First-principles data

## NbSn2Se6 in C2/m, lattice parameters set to NbSn2S6 values
GGA-PBEsol results
DOS within ~0.2 eV of E_F: 0.288 states/eV per atom

## Fe7Ni in Pmmm
r²SCAN results
DOS within ~0.2 eV of E_F: 0.546 states/eV per atom
degree of spin polarisation around E_F: -50.89 %
G_H: 67.34 GPa
Hill-averaged Young's modulus: 179.7 GPa
maximum local spin moment: 2.998 μB
ν_VRH: 0.334